Calculations on ScInN₂ (scandium indium nitride) (R3̄m, No. 166) with DFT-PBE yield a theoretical Eg of 1.9 eV. Calculations on MgCdZn₃O₅ (magnesium cadmium zinc oxide) (R3m, No. 160) with MACE-MPA-0+D3(BJ) (machine-learned potential) yield a C44 of 27.75 GPa, a ν (Hill average) of 0.368, a longitudinal acoustic velocity (polycrystalline average) of 5.577 km/s, a polycrystalline shear wave velocity of 2.551 km/s and a θD^el of 365.1 K. Calculations on a freestanding sheet of ThTe₃ (thorium telluride) with DFT-HSE06 yield an ionization energy of 6.0 eV. Calculations on ZrBr₄ (zirconium bromide) (P2/c, No. 13) (+1.5% biaxial strain in the (001) plane) with rev-vdW-DF2 (remark: doubtful: the k-points may have missed a band edge, or a crossing of bands) yield an electron effective mass of 3.15 m_e.